{"compound": "AgInF4", "space_group": "I4_1/amd", "method": "DFT-r2SCAN", "magnetic moment [μ_B/atom]": 0.0}
{"compound": "Na3Mn8As3Te5", "space_group": "Pmm2", "method": "r²SCAN+rVV10", "magnetic moment [μ_B/atom]": 0.0}